DFT (r2SCAN) gives Cu₂La₂Pd₃ [Cmcm, no. 63] a volume of 20.2 Å³/atom.